Simulation summary

CF3C(O)CC(CF)O adsorbed on Al/Cu-terminated θ-CuAl2(101) by rev-vdW-DF2 -> minimum bond length from adsorbed-species oxygen to surface aluminum 1.80 Å, minimum bond length from adsorbed-species carbon to surface aluminum 1.95 Å, minimum bond length from adsorbed-species fluorine to surface aluminum 2.25 Å, minimum bond length from adsorbed-species carbon to surface copper 2.10 Å, d_max(O-C) within the adsorbate 1.35 Å, maximum C-C bond length within the adsorbate 1.54 Å
acac adsorbed on Al-terminated RuAl(100) precovered with 7.4 Al per nm², 1.61 nm² cell, acac: acetylacetonate by rev-vdW-DF2 -> minimum bond length from adsorbed-species oxygen to surface aluminum 1.83 Å, minimum bond length from adsorbed-species carbon to surface aluminum 2.05 Å, maximum C-C bond length within the adsorbate 1.52 Å, d_max(C-O) within the adsorbate 1.49 Å
Al(C2H5)2(hfac) adsorbed on Al/Cu-terminated η2-CuAl(001) (axes b < c < a), hfac: hexafluoroacetylacetonate by rev-vdW-DF2 -> minimum bond length from adsorbed-species oxygen to surface aluminum 1.91 Å, minimum bond length from adsorbed-species carbon to surface aluminum 2.21 Å, d_max(Al-C) within the adsorbate 2.00 Å, maximum C-C bond length within the adsorbate 1.54 Å, d_max(Al-O) within the adsorbate 1.92 Å, d_max(O-C) within the adsorbate 1.47 Å